DFT results

ZrCuSiAs-type LaMnAsO, at 600 K; r2SCAN meta-GGA; κ-weighted median phonon group velocity for transport along the most conductive direction: 1.8 km/s; median phonon lifetime (heat-carrying modes, κ_max direction): 6.6 ps
Sr2InRh3O8 (R3m), at 600 K; r2SCAN meta-GGA; median group velocity of heat-carrying phonons along the direction of lowest thermal conductivity: 2.8 km/s; median relaxation time of heat-carrying phonons along the lowest-κ direction: 2.4 ps
Sr2ScGaSe5 (Cmc2_1), at 600 K; r2SCAN+rVV10; median group velocity of heat-carrying phonons along the direction of lowest thermal conductivity: 1.6 km/s; median relaxation time of heat-carrying phonons along the lowest-κ direction: 8.7 ps
CuVO4 (Imma), at 300 K; r2SCAN+rVV10; median group velocity of heat-carrying phonons along the direction of lowest thermal conductivity: 2.2 km/s; median relaxation time of heat-carrying phonons along the lowest-κ direction: 5.3 ps
Ba2Cu3O5 (Cmmm), at 600 K; r2SCAN meta-GGA; κ-weighted median phonon group velocity for transport along the most conductive direction: 2.3 km/s; median phonon lifetime (heat-carrying modes, κ_max direction): 2.5 ps
AgCuVO4 (I-4), at 300 K; r2SCAN meta-GGA; κ-weighted median phonon group velocity for transport along the most conductive direction: 1.7 km/s; median phonon lifetime (heat-carrying modes, κ_max direction): 2.5 ps
AgSiF6 (P-1), at 300 K; r2SCAN meta-GGA; median group velocity of heat-carrying phonons along the direction of lowest thermal conductivity: 1.9 km/s; median relaxation time of heat-carrying phonons along the lowest-κ direction: 5.0 ps
PrBr3 (P63/m), at 300 K; r2SCAN+rVV10; median group velocity of heat-carrying phonons along the direction of lowest thermal conductivity: 1.3 km/s; median relaxation time of heat-carrying phonons along the lowest-κ direction: 6.7 ps
Ba4MgSi2N6 (Fddd), at 300 K; r2SCAN meta-GGA; median group velocity of heat-carrying phonons along the direction of lowest thermal conductivity: 1.5 km/s; median relaxation time of heat-carrying phonons along the lowest-κ direction: 4.8 ps
InSb2S4Cl (C2/m), at 300 K; r2SCAN+rVV10; median group velocity of heat-carrying phonons along the direction of lowest thermal conductivity: 1.4 km/s; median relaxation time of heat-carrying phonons along the lowest-κ direction: 18 ps
Pr3WO6Cl3 (P63/m), at 300 K; r2SCAN meta-GGA; κ-weighted median phonon group velocity for transport along the most conductive direction: 2.1 km/s; median phonon lifetime (heat-carrying modes, κ_max direction): 6.2 ps
Sc4SbN3 (P6_3/mmc), at 300 K; r2SCAN meta-GGA; κ-weighted median phonon group velocity for transport along the most conductive direction: 2.2 km/s; median phonon lifetime (heat-carrying modes, κ_max direction): 4.3 ps
BaDyCuTe3 (Cmcm), at 600 K; r2SCAN+rVV10; median group velocity of heat-carrying phonons along the direction of lowest thermal conductivity: 1.3 km/s; median relaxation time of heat-carrying phonons along the lowest-κ direction: 12 ps
Ag2MgF8 (P2_1/c), at 300 K; r2SCAN meta-GGA; median group velocity of heat-carrying phonons along the direction of lowest thermal conductivity: 1.2 km/s; median relaxation time of heat-carrying phonons along the lowest-κ direction: 5.5 ps
CsCr5Se8 (C2/m), at 600 K; r2SCAN meta-GGA; median group velocity of heat-carrying phonons along the direction of lowest thermal conductivity: 1.4 km/s; median relaxation time of heat-carrying phonons along the lowest-κ direction: 10 ps
ScGe2 (Cmcm), at 600 K; r2SCAN meta-GGA; median group velocity of heat-carrying phonons along the direction of lowest thermal conductivity: 2.5 km/s; median relaxation time of heat-carrying phonons along the lowest-κ direction: 11 ps
CaMnSbO6 (P-31c), at 300 K; r2SCAN+U; κ-weighted median phonon group velocity for transport along the most conductive direction: 2.5 km/s; median phonon lifetime (heat-carrying modes, κ_max direction): 7.6 ps
W6PCl17 (C2), at 300 K; r2SCAN+U+rVV10; κ-weighted median phonon group velocity for transport along the most conductive direction: 1.0 km/s; median phonon lifetime (heat-carrying modes, κ_max direction): 13 ps
RbFe2S3 (Cmcm), at 600 K; r2SCAN meta-GGA; median group velocity of heat-carrying phonons along the direction of lowest thermal conductivity: 1.1 km/s; median relaxation time of heat-carrying phonons along the lowest-κ direction: 4.6 ps
GeP (R3m), at 600 K; r2SCAN+rVV10; median group velocity of heat-carrying phonons along the direction of lowest thermal conductivity: 1.4 km/s; median relaxation time of heat-carrying phonons along the lowest-κ direction: 72 ps
SrEr2O4 (Pnma), at 600 K; r2SCAN meta-GGA; median group velocity of heat-carrying phonons along the direction of lowest thermal conductivity: 2.0 km/s; median relaxation time of heat-carrying phonons along the lowest-κ direction: 7.9 ps
VP2S6 (P1), at 600 K; r2SCAN+rVV10; κ-weighted median phonon group velocity for transport along the most conductive direction: 2.7 km/s; median phonon lifetime (heat-carrying modes, κ_max direction): 7.0 ps
AgGa3As2Se2 (P-4m2), at 300 K; r2SCAN meta-GGA; median group velocity of heat-carrying phonons along the direction of lowest thermal conductivity: 1.8 km/s; median relaxation time of heat-carrying phonons along the lowest-κ direction: 36 ps
AuGaSe2 (P42/m), at 300 K; r2SCAN+rVV10; κ-weighted median phonon group velocity for transport along the most conductive direction: 1.7 km/s; median phonon lifetime (heat-carrying modes, κ_max direction): 19 ps